Simulation summary

Sc$_6$Ge$_2$AsTe$_3$ in C2/m, monoclinic
functional: r²SCAN
principal component of the electric field gradient at the germanium site: 0.57 ×10²¹ V/m²
asymmetry parameter of the electric field gradient at Ge: 0.30
unsigned quadrupole coupling constant (QCC) of Ge: 2.71 MHz
highest zero-field quadrupole resonance frequency of the Ge nuclei: 0.448 MHz
principal component of the electric field gradient at the arsenic site: -0.27 ×10²¹ V/m²
asymmetry parameter of the electric field gradient at As: 0.91